Computed values

Crystal, Symmetry, Case, Method, Result
orthorhombic B2CY, "Pmma, orthorhombic", -, PBEsol, atomic volume 10.9 Å3/atom
BeZn3TeS3, R3m, -, r2SCAN0, energy at which optical absorption first reaches 10 per micrometre 5.029 eV; R at 589 nm 16.15 %; real refractive index (589 nm) 2.344; k at 589 nm 0.000; real refractive index (193 nm) 3.394; k at 193 nm 1.006
rhombohedral Cr2GeMnS6, "R3, rhombohedral", R3 order with 38% unlike pairs, PBEsol, magnetic moment per atom 0.70 μ_B/atom
tetragonal CoFe4Pd3, "P4/mmm, tetragonal", -, HISS, magnetic moment per atom 2.01 μ_B/atom